- Si dangling bond (backed by two Si and one Ge) with added OH near the interface of SiO2 on Si0.5Ge0.5(001) strained to Si, at a depth of 0.8 Å in the Si0.5Ge0.5 from interface 2: HISS (remark: one site in one model; shallow levels aren't counted; a lower structure may be missing; its depth differs with its charge) charge state stable throughout the band gap of Si0.5Ge0.5 0.00 e